Calculated properties

compound & space group & system & theory & remark & result \\
\hline
Mo2Co & Fm-3m & at 1.5 GPa & DFT (PBE) & - & near-Fermi-level density of states (DOS, window half-width ≈ 0.2 eV) 1.262 states/eV per atom \\
L12 yttrium trialuminide & - & - & LDA (VWN) & - & near-Fermi-level density of states (DOS, window half-width ≈ 0.2 eV) 0.298 states/eV per atom \\
ordered NiS0.5Se0.5 & P-6m2 & at 4.5 GPa & DFT (PBE) & - & near-Fermi-level density of states (DOS, window half-width ≈ 0.2 eV) 0.601 states/eV per atom; Fermi-surface average of v_F 3.855 10⁵ m/s \\
RbMnTe2 & I-4m2 & (001) biaxial strain, ε = -1.5% & DFT (PBEsol) & - & near-Fermi-level density of states (DOS, window half-width ≈ 0.2 eV) 0.389 states/eV per atom; Fermi-surface average of v_F 3.950 10⁵ m/s; spin polarization ratio near the Fermi energy 99.97 %; largest on-site spin moment 3.760 μ_B; average in-plane normal stress (+ tensile, − compressive) -0.215 GPa \\
ordered W0.5Mo0.5Co3 & P-6m2 & (0001) biaxial strain, ε = -1% & RPBE & - & near-Fermi-level density of states (DOS, window half-width ≈ 0.2 eV) 0.773 states/eV per atom; spin polarization ratio near the Fermi energy -1.85 %; largest on-site spin moment 0.303 μ_B \\
rock salt tin antimonide & - & uniaxial [001] strain of +1% & DFT (r2SCAN) & - & near-Fermi-level density of states (DOS, window half-width ≈ 0.2 eV) 0.395 states/eV per atom; Fermi-surface average of v_F 14.28 10⁵ m/s; E_strained − E_unstrained 0.988 meV atom⁻¹; σ (uniaxial, tension positive) 1.182 GPa \\
BiRuFe2O6 & R3 & at 2.5 GPa & DFT (r2SCAN) & not the ground state & near-Fermi-level density of states (DOS, window half-width ≈ 0.2 eV) 0.507 states/eV per atom; spin polarization ratio near the Fermi energy -76.16 %; largest on-site spin moment 3.810 μ_B \\
ordered Hf0.5Ti0.5Si2 & F222 & - & DFT (PBE) & - & near-Fermi-level density of states (DOS, window half-width ≈ 0.2 eV) 0.346 states/eV per atom \\
Co5AuSn2 & Amm2 & - & revTPSS & - & near-Fermi-level density of states (DOS, window half-width ≈ 0.2 eV) 0.988 states/eV per atom; spin polarization ratio near the Fermi energy -49.84 %; largest on-site spin moment 1.643 μ_B \\
CoAu2Cu & C2/m & (100) biaxial strain, ε = -1% & DFT (LDA) & - & near-Fermi-level density of states (DOS, window half-width ≈ 0.2 eV) 1.072 states/eV per atom; Fermi-surface average of v_F 2.651 10⁵ m/s; spin polarization ratio near the Fermi energy -70.36 %; largest on-site spin moment 1.606 μ_B \\
PdAs2S6 & C2/m & - & DFT (LDA) & - & near-Fermi-level density of states (DOS, window half-width ≈ 0.2 eV) 0.247 states/eV per atom \\
B2 NiAl & Pm-3m & - & DFT (r2SCAN) & - & near-Fermi-level density of states (DOS, window half-width ≈ 0.2 eV) 0.404 states/eV per atom; Fermi-surface average of v_F 7.487 10⁵ m/s \\
SnGeSi & Imm2 & (100) biaxial strain, ε = +0.8% & DFT (PBEsol) & - & near-Fermi-level density of states (DOS, window half-width ≈ 0.2 eV) 0.103 states/eV per atom; E_strained − E_unstrained 1.132 meV atom⁻¹; average in-plane normal stress (+ tensile, − compressive) 0.968 GPa \\
beryllium (Be) & P63/mmc & at 4 GPa & DFT (PBEsol) & - & near-Fermi-level density of states (DOS, window half-width ≈ 0.2 eV) 0.057 states/eV per atom; directionally averaged bare plasma frequency 5.771 eV; ab-plane unscreened plasma frequency 6.182 eV; Drude plasma energy ħω_p along the c axis 4.843 eV; orientation-averaged ρλ product 18.80 10⁻¹⁶ Ω m²; basal-plane resistivity scaling figure of merit (ρ_0λ) 16.73 10⁻¹⁶ Ω m² \\
breithauptite (nickel monoantimonide) & P63/mmc & +1.5% (0001) biaxial strain, out-of-plane dimension fixed & DFT (PBE) & - & near-Fermi-level density of states (DOS, window half-width ≈ 0.2 eV) 0.618 states/eV per atom; Fermi-surface average of v_F 5.914 10⁵ m/s; E_strained − E_unstrained 6.200 meV atom⁻¹; average in-plane normal stress (+ tensile, − compressive) 3.512 GPa \\
niobium mononitride (NbN) & Fm-3m & - & DFT (r2SCAN) & - & near-Fermi-level density of states (DOS, window half-width ≈ 0.2 eV) 0.459 states/eV per atom \\